Calculations on a Cl atom (in CH3AlCl; bonded to Al, and to Zr of the surface; accepting an H bond from O) of the adsorbed product of the step O-H* + AlMe2Cl → O-AlMeCl* + CH4 on hydroxylated monoclinic ZrO₂(001) surface (7.5 bridging OH/nm²) (surface concentration Γ = 0.93 nm⁻²) with r2SCAN+rVV10 (remark: the product may have lower forms) yield a length of the Cl–Al bond of 2.38 Å, a chlorine–zirconium bond distance to the surface of 2.71 Å, a H···A contact length of the accepted hydrogen bond (D = O) of 2.34 Å and a height above the topmost non-hydrogen atom of the adsorbate-free surface of 1.2 Å.